Q: What does r²SCAN give for RbBrCl2 (space group P4/mmm)?
A: The calculated band gap E_g is 2.05 eV.

Task: estimate the HSE result for trigonal Li2ZrBr6 (space group No. 163).
Answer: calculated band gap E_g 3.64 eV

Task: estimate the r²SCAN result for LiAgBe4 (space group F-43m).
Answer: bulk modulus B_0 103 GPa

Q: What does r²SCAN give for monoclinic Ag4Cl5F3 (space group No. 6)?
A: The ΔE_f is -0.79 eV/atom.